First-principles data

At the PBEsol, for the best-conducting or the mean polarisation level, the Ba-Ca-Cd compound BaCaCd in #107 (wavelength: 532, thickness: 10) shows an energy of the lowest plasmon for the best-conducting or the mean polarisation of 7.58 eV.